Simulation summary

With r²SCAN, we obtain for BaNiO2 (space group Cmcm) a minimum nickel–oxygen bond distance d_min of 1.88 Å and a minimum barium–oxygen bond distance d_min of 2.70 Å.

Calculations on Pd3PtS4 (space group P42/m) with r²SCAN yield a minimum palladium–sulfur bond distance d_min of 2.33 Å and a minimum platinum–sulfur bond distance d_min of 2.34 Å.

With r²SCAN, we obtain for B-Ta2O5 (space group C2/c) a minimum tantalum–oxygen bond distance d_min of 1.84 Å.

Calculations on NiAs-type RhBi with r²SCAN yield a minimum rhodium–bismuth bond distance d_min of 2.78 Å.